Calculated properties

Crystal & Space group & System & Functional & Remark & Result \\
\hline
Zr5Ga3 & I4/mcm & (101) surface, 9.5 Å film & hybrid DFT (HSE06) & - & density of states within about 0.2 eV of the Fermi level 0.770 states/eV per atom \\
MgY2Pd3Al4 & P-4m2 & neutral Y vacancy, 40-atom cell & SOGGA11 & - & density of states within about 0.4 eV of the Fermi level 0.582 states/eV per atom \\
MgZrZn2 & - & (110) film, about 12 Å thick, with Ag for the outermost Mg & hybrid DFT (HSE06) & - & work function 4.34 eV \\
GaBNP & - & In substituting for Ga in a sheet, 1 in 8 & DFT (LDA) & doubtful: it includes the strain energy of another functional's geometry & substitution energy 0.98 eV \\
ordered AgCl0.5Br0.5 & #42 & - & hybrid DFT (HSE06) & - & calculated band gap 2.70 eV \\
Nb2AuC & R3m & (11-20) surface, 7.8 Å film & hybrid DFT (HSE06) & doubtful: it includes the strain energy of another functional's geometry & surface energy 2.40 J/m2 \\
beta-InSe & #194 & Mn on the In site (Mn_In), on 1 of 16 sublattice sites & MACE-MPA-0+D3(BJ) (machine-learned potential) & - & substitution energy 0.97 eV \\
AgGaOS(001) & #14 & 11.6 Å slab & DFT (PBEsol) & - & calculated band gap 1.53 eV \\
ZrGaSe(100) & #129 & 7.3 Å slab & hybrid DFT (HSE06) & - & calculated band gap 0.00 eV \\
Zr3C2(11-20) & #166 & 6.6 Å slab & DFT (LDA) & - & work function 2.82 eV \\
Rh4Co(001) & #12 & 11.2 Å slab & DFT (PBEsol) & - & work function 5.05 eV \\
B20 CoSi & - & Au on the Si site (Au_Si), on 1 of 16 sublattice sites & DFT (r2SCAN) & - & substitution energy 3.05 eV \\
Ti3RhCo8 & #10 & - & DFT (LDA) & - & calculated band gap 0.00 eV \\
Mg2Ta2O7(010) & #2 & 15.4 Å slab & hybrid DFT (HSE06) & - & ionization energy 7.81 eV \\
LaBS3(100) & #11 & 5.0 Å slab & TASK & - & ionization energy 5.88 eV \\
W2Rh9Ga & P4/mmm & - & GAM & - & density of states within about 0.4 eV of the Fermi level 0.756 states/eV per atom \\